DFT results

With harmonic transition-state theory on RPBE//rev-vdW-DF2, we obtain for CH3CH2I(ads) → CH3CHI(ads) + H(ads) on Ir(111) with 1.9 nm⁻² of preadsorbed hexafluoroacetylacetonate (1.61 nm² cell, hfac: hexafluoroacetylacetonate) (remark: any barrier to entering the layer is left out) a log10 of the reaction probability per collision from the gas (300 °C, if the layer doesn't block it) of -17.7.
Calculations on the N2H4* → NH2NH* + H* step on an Ru(0001) slab with 3.1 Me-amd per nm² already adsorbed (1.59 nm² cell, Me-amd: N,N'-dimethylacetamidinate) with harmonic transition-state theory on r2SCAN+rVV10//rev-vdW-DF2 (remark: the same calculation in rev-vdW-DF2 missed its lab check on clean surfaces' barriers; any barrier to entering the layer is left out) yield a log10 of the reaction probability per collision from the gas (300 °C, if the layer doesn't block it) of -2.5.
With harmonic transition-state theory on rev-vdW-DF2, we obtain for the reaction Rh(C2H4)2(acac)* → Rh(CH3C(O)CHC(CH2)O)(C2H4)2* + H* on Rh(111) precovered with 5.7 NH per nm² (1.57 nm² cell, acac: acetylacetonate) (remark: this method missed its lab check on clean surfaces' barriers; the barrier may be far too high, as the path may not begin at the reactant's lowest pose; any barrier to entering the layer is left out; may be too fast, as any rise to the separated fragments isn't counted) a log10 of the reaction probability per collision from the gas (300 °C, if the layer doesn't block it) of -6.6.
Calculations on the reaction MoCp(CO)2(NO)* → MoCp(CO)2* + NO* on Mo(110) precovered with 6.8 O per nm² (1.75 nm² cell) with harmonic transition-state theory on r2SCAN+rVV10//rev-vdW-DF2 (remark: the same calculation in rev-vdW-DF2 missed its lab check on clean surfaces' barriers; only an estimate, as no saddle converged; may be too fast, as any rise to the separated fragments isn't counted) yield a log10 of the reaction probability per collision from the gas (300 °C, if the layer doesn't block it) of 0.0.